{"compound": "Ta4Nb8O28ClF3", "space_group": "Cmmm", "system": "(010) surface", "method": "r2SCAN", "surface energy [J/m2]": 0.50}
{"compound": "GeAsTe2(113) surface", "space_group": "#123", "method": "r²SCAN+rVV10", "surface energy [J/m2]": 0.26}
{"compound": "Ti2FeRu2Rh3B2(100) surface", "space_group": "#55", "method": "r2SCAN", "surface energy [J/m2]": 2.59}
{"compound": "IrGe32Si31(100) surface", "space_group": "#215", "method": "r2SCAN", "surface energy [J/m2]": 1.25}
{"compound": "Hf3Zr6O", "space_group": "Cmc21", "system": "(331) surface", "method": "r2SCAN", "surface energy [J/m2]": 1.86}
{"compound": "Co5Pt2(001) surface", "space_group": "#12", "method": "r2SCAN", "surface energy [J/m2]": 2.03}
{"compound": "Pd5Al2Si", "space_group": "Pbam", "system": "(121) surface", "method": "LDA", "surface energy [J/m2]": 1.84}
{"compound": "AgCu2SbTe4(101) surface", "space_group": "#121", "method": "r²SCAN+rVV10", "surface energy [J/m2]": 0.45}
{"compound": "Nb3Tc", "space_group": "P4/mmm", "system": "(211) surface", "method": "r2SCAN", "surface energy [J/m2]": 2.90}
{"compound": "Ga2TeSe2(110) surface", "space_group": "#9", "method": "r²SCAN+rVV10", "remark": "may be polar", "surface energy [J/m2]": 0.55}
{"compound": "Ba6RhPt2", "space_group": "Pnnm", "system": "(101) surface", "method": "r2SCAN", "surface energy [J/m2]": 0.38}
{"compound": "Ag2GeTeSe2(100) surface", "space_group": "#44", "method": "r²SCAN+rVV10", "surface energy [J/m2]": 0.36}